Computed values

hcp cadmium [P6_3/mmc], (0001) facet
functional: r²SCAN+rVV10
surface energy: 0.51 J/m²
expt.: Cd (phase not stated): mean surface energy 0.67 J/m² (573 K)

Bi2 Ca9 Te6 [P2_1/c], (12-1) facet
functional: r²SCAN+rVV10
remark: perhaps lowered by a distortion
surface energy: 0.65 J/m²

Ag3 Lu1 S6 Sc2 [P31m], (2-1-12) facet
functional: DFT (r2SCAN)
surface energy: 0.52 J/m²

Ga3 Ir1 Ni1 [P3m1], (11-20) facet, spin polarisation off
functional: r²SCAN+rVV10
surface energy: 1.63 J/m²

α-Si3N4 [P31c], (21-30) surface
functional: DFT (r2SCAN)
remark: may be polar
surface energy: 2.97 J/m²
expt.: Si3N4 (phase not stated): mean surface energy 1.8 J/m² (clean powder surface)

TaPt [P4/mmm], (201) surface
functional: DFT (r2SCAN)
surface energy: 2.71 J/m²

Al2 Fe4 Ti1 W1 [R3m], (02-21) facet
functional: DFT (r2SCAN)
surface energy: 2.33 J/m²

CdPdIn2Te4 [I-42m], (102) surface
functional: DFT (r2SCAN)
surface energy: 0.21 J/m²

Na1 Nb1 Te2 [P6_3/mmc], (0001) facet
functional: r²SCAN+rVV10
remark: may be polar
surface energy: 0.85 J/m²

K2 S4 W3 [Pm-3m], (100) facet
functional: DFT (r2SCAN)
surface energy: 0.35 J/m²

Ca3La2Te2O12 [P21/c], (100) surface
functional: DFT (r2SCAN)
surface energy: 0.91 J/m²

Ac1 Bi2 Cu1 [I4/mmm], (112) facet
functional: r²SCAN+rVV10
surface energy: 0.85 J/m²

Al1 Fe2 Ti1 [Fm-3m], (331) facet
functional: DFT (r2SCAN)
surface energy: 2.25 J/m²

Co3 Ga1 Ta2 [P6_3/mmc], (21-30) facet
functional: DFT (r2SCAN)
surface energy: 2.67 J/m²

Pt5InSi [P4/mmm], (111) surface
functional: DFT (r2SCAN)
surface energy: 1.71 J/m²

Ac2 Hf1 Mg1 S6 [P2_1/c], (010) facet
functional: r²SCAN+rVV10
surface energy: 0.86 J/m²

Co3 Mn1 Sc1 Ta1 [R3m], (21-31) facet
functional: DFT (r2SCAN)
surface energy: 2.42 J/m²

Al1 Fe2 Ta4 [P6/mmm], (0001) facet
functional: DFT (r2SCAN)
surface energy: 2.69 J/m²

C1 N4 Si1 Zr4 [R3m], (10-11) facet
functional: DFT (r2SCAN)
surface energy: 2.22 J/m²

Os2GaAl3 [Amm2], (010) surface
functional: DFT (r2SCAN)
surface energy: 2.03 J/m²

Mg1 O6 Si2 Sr1 [C2/c], (13-1) facet
functional: DFT (r2SCAN)
surface energy: 1.07 J/m²

Cu1 I2 Li1 [I-42d], (100) facet
functional: r²SCAN+rVV10
surface energy: 0.24 J/m²

Cu2 O4 Zr1 [I4_1/a], (211) facet
functional: r²SCAN+U
surface energy: 1.39 J/m²

Br2 C3 Sc1 Zr3 [P2/m], (001) facet
functional: DFT-PBEsol
surface energy: 0.01 J/m²